At the DFT-r2SCAN level, B on Ga's site next to interstitial Be in wurtzite GaN (P63mc) (charge +2, Cs symmetry, atom: the defect's B, with 3 N and 1 Be as neighbours) shows a highest single-atom vibrational wavenumber with all other atoms frozen of 963 cm-1, a middle principal Einstein frequency of the atom with the rest of the lattice held fixed of 676 cm-1 and a lowest principal Einstein frequency of the atom with the rest of the lattice held fixed of 611 cm-1.
According to DFT-r2SCAN, the C self-interstitial complexed with substitutional vanadium on the Si site in 4H-SiC (4H polytype, charge +3, Cs symmetry, atom: the defect's C, with 2 C and 1 V as neighbours) has a highest single-atom vibrational wavenumber with all other atoms frozen of 1186 cm-1, a middle principal Einstein frequency of the atom with the rest of the lattice held fixed of 723 cm-1 and a lowest principal Einstein frequency of the atom with the rest of the lattice held fixed of 488 cm-1.